Computed values

We ran r2SCAN ΔSCF on interstitial Mo in wurtzite GaN (P63mc) (charge +4, atom: N with 1 Mo at 1.75 Å and 3 Ga at 2.03 to 2.21 Å, 1.8 Å from the defect) (remark: such values missed their lab check) and found that its N 1s core-electron binding energy shift (ΔCEBE) relative to the pristine lattice is 2.81 eV, its N 1s initial-state CLS vs. defect-free bulk is 3.14 eV and its final-state contribution to the N 1s core-level shift relative to the perfect crystal is -0.33 eV.
We ran HSE06 ΔSCF on an N atom (bonded to 4 Ga at 1.93 to 1.97 Å; 2.3 Å from the defect's centre; 3.8 Å into the Al0.25Ga0.75N from the interface at the metal face (0001) of Al0.25Ga0.75N) at interstitial H (charge -1; 5.1 Å into the Al0.25Ga0.75N from the interface at the metal face (0001) of Al0.25Ga0.75N) in a stack of Si₃N₄ on polar Al₀.₂₅Ga₀.₇₅N surfaces (remark: atoms' shifts narrowly missed their lab check; one small model of the interface) and found that its N 1s binding energy shift referenced to the average in the interior of defect-free Al₀.₂₅Ga₀.₇₅N is -0.56 eV.